| Formula | Space group | System | Functional | Remark | Result |
|---|---|---|---|---|---|
| calcite-type GaBO3 | - | (10-14) facet, top layer O, then GaBO | r2SCAN | - | surface energy per unit area 0.88 J/m^2 |
| MoS2 | - | O migration by the interstitial mechanism, bulk 2H, charge 0 | RPA+ on r²SCAN's orbitals | this method missed its lab check | hopping barrier within the (0 0 1) plane 1.72 eV |
| ilmenite-type SnMgO3 | - | (10-14) facet, top layer half a plane of O, then 2 O and MgSn | r2SCAN | - | height of occupied surface states above the valence-band maximum (VBM) 0.96 eV; isotropic surface stress f (tensile positive) 1.8 N/m |
| Ho3PrS6 | P2_1/m | hydrogen in an interstitial position | DD-RSH-CAM | 4f levels left out | charge-state transition level (+/-) referenced to the VBM 1.61 eV; charge-state transition level (+/-) under the CBM 0.48 eV |
| L21 AlMnPd2 | - | (1 0 0) facet, top layer 2 Pd, then MnAl | r2SCAN | - | electron work function 4.72 eV |
| ThSe2Br2 | C2/m | - | HSE06 | - | calculated monolayer energy gap 2.95 eV |
| SrLiP3O9 | P-1 | (0 0 1) facet, top layer O, then O and Sr | r2SCAN | - | vertical relaxation of surface oxygen (negative towards the centre of the slab) 0.15 angstrom |
| Ge3Si | P-4m2 | (101) surface, ending in GeSi over 2 Ge, from the bulk band edges | r2SCAN | - | ionisation energy 4.98 eV |
| Y2MoO12Se3 | P-1 | carbon substitutional on oxygen, Wyckoff position 2i (0.08, 0.6, 0.38) | r²SCAN with HSE06 band edges | further charges may be stable | unpaired electron count at charge +4 0.00; unpaired electron count at charge +2 0.00; unpaired electron count at charge +1 1; unpaired electron count at charge -2 0.00 |
| K-phase YSiO2N | C2/c | europium substitutional on yttrium, 4a position (0, 0, 0), optimal growth conditions for forming this defect | r²SCAN with HSE06 band edges | By its imaginary polar vibration the perfect crystal would distort at 0 K, and these numbers are for the undistorted form | formation energy in the +1 charge state with the Fermi level at the valence band maximum -0.33 eV; formation energy in the 0 charge state with the Fermi level at the valence band maximum 0.43 eV; formation energy in the -1 charge state with the Fermi level at the valence band maximum 3.79 eV |
| Sc4NiPt2Zn | R-3m | (11-20) surface, ending in Sc4NiPt2Zn over Sc4NiPt2Zn | r2SCAN | - | isotropic surface stress f (tensile positive) 2.0 N/m |
| perovskite TiCaO3 | Pnma | - | r2SCAN | - | first-neighbor distance r(Ti–O) 1.95 angstrom; first-neighbor distance r(Ca–O) 2.34 angstrom |